DFT results

* isolated slab with 6 metal-atom layers built from bulk ferroelectric Pca21 HfO2 in the (100) orientation, polar axis c, with 1 × (O replaced by NH) on each face per 25 Å² cell: r²SCAN+rVV10 (remark: not checked against measurements; the bare film is only metastable) E(products) − E(reactants) per O replaced by NH when the bare slab reacts with NH3 and liberates H2O 1.013 eV
* Pbcn Hf0.5Zr0.5O2 (111) slab in vacuum (5 cation layers), indexed on a 4.9 × 5.7 × 5.2 Å cell, Hf and Zr in alternate planes, with 2 × (O replaced by 2 F) on each face per 48 Å² cell: LDA on r²SCAN+rVV10 geometries (remark: not checked against measurements; the bare film is only metastable) reaction energy relative to the bare film per O replaced by 2 F, consuming HF and releasing H2O (negative if favorable) -2.537 eV
* isolated slab with 8 metal-atom layers built from bulk ferroelectric Pca21 ZrO2 in the (001) orientation, polar axis c, 1×2 cell, with 1 × (O²⁻ added on the positive face and O²⁻ taken off on the negative face) per 53 Å² cell: one-shot HSE06 on r²SCAN+rVV10 orbitals and geometries (remark: not checked against measurements; rough, as the bare film leaves this phase) formation energy per surface charge pair, referenced to the bare film (negative values are favorable) 3.361 eV